Simulation summary

Within DD-RSH-CAM, substitutional Sb on the Ga site in cubic ordered Ga0.875Al0.125As in #216 (an ordered alloy, on the 4a site with 4 As neighbours at a mean 2.46 Å) is found to have a shortest Sb–As bond length, q = +2 of 2.59 angstrom, a magnitude of the Sb displacement from its lattice site for defect charge +2 of 0.03 angstrom, a shortest Sb–As bond length, q = +1 of 2.63 angstrom, a magnitude of the Sb displacement from its lattice site for defect charge +1 of 0.12 angstrom, a shortest Sb–As bond length, q = 0 of 2.67 angstrom and a magnitude of the Sb displacement from its lattice site for defect charge 0 of 0.50 angstrom.